First-principles data

At the r2SCAN ΔSCF on r2SCAN+rVV10 geometries level, a surface Ta atom (bonded to 5 N, and to F of the adsorbate; 0.5 Å below the adsorbate-free surface's top heavy atom) beside reacted CH3F (split into CH3 (on Ta) and F (on Ta)) on clean, distorted cubic TaN(100) surface (θ = 0.65 nm⁻²) (remark: its lab check passed, but had no case like this; the thin slab distorts; the surface is metastable, as it has a lower form; the slab is probably too thin, so it may be 0.4 eV off; its calibration, in a metal, may not carry over; other products may be lower) shows a Ta 4f7/2 core-level binding energy (CLBE, Fermi-level reference, aligned to one measured peak) of 24.45 eV.
At the HSE06 ΔSCF on r2SCAN+rVV10 geometries level, a Ta atom (in C8H20N2OTa; bonded to 2 N and O, and to 2 O of the surface) of the adsorbed product of the step O-Ta(NtBu)(NEt2)2* + H2O → O-Ta(NtBu)(NEt2)(OH)* + HNEt2 (earlier: Ta(NtBu)(NEt2)3 binds at O-H and loses NEt2 as HNEt2) on hydroxylated (0001) slab of hexagonal La2O3 (OH coverage: 10.0 nm⁻²) (θ = 0.83 nm⁻²) (remark: its lab check passed, but had no case like this; one of several forms of this termination; the surface is metastable, as it has a lower form; its calibration, in a metal, may not carry over; the product may have lower forms; a little less sure, as it converged slowly; less sure for a transition metal in a compound) shows a Ta 4f7/2 core-level binding energy (CLBE, from the surface's pre-adsorption vacuum level, aligned to one measured peak) of 27.98 eV.
According to r2SCAN ΔSCF on r2SCAN+rVV10 geometries, a Ta atom (bonded to 5 Br, and to O of the surface) of intact adsorbed TaBr5 on α-cristobalite SiO2(101) with 4.9 single silanols per nm² (coverage 0.61 per nm²) (remark: its lab check passed, but had no case like this; its calibration, in a metal, may not carry over; less sure for a transition metal in a compound) has a Ta 4f7/2 core-level binding energy (CLBE, from the surface's pre-adsorption vacuum level, aligned to one measured peak) of 32.33 eV.
According to HSE06 ΔSCF on r2SCAN+rVV10 geometries, a Ta atom (bonded to 5 O, and to O of the surface) of intact adsorbed Ta(OEt)5 on hydroxylated alpha-phase Al2O3 (0001) with 15.3 × 10¹⁴ bridging OH groups per cm² (θ = 0.73 nm⁻²) (remark: its lab check passed, but had no case like this; its calibration, in a metal, may not carry over; less sure for a transition metal in a compound) has a Ta 4f7/2 core-level binding energy (CLBE, from the surface's pre-adsorption vacuum level, aligned to one measured peak) of 30.69 eV.
At the r2SCAN ΔSCF on r2SCAN+rVV10 geometries level, a Ta atom (bonded to 4 N, and to Mo of the surface) of intact adsorbed Ta(NtBu)(NEt2)3 on uncovered (110) face of molybdenum (θ = 0.65 nm⁻²) (remark: its lab check passed, but had no case like this; its calibration, in a metal, may not carry over; less sure for a transition metal in a compound) shows a Ta 4f7/2 core-level binding energy (CLBE, Fermi-level reference, aligned to one measured peak) of 23.39 eV.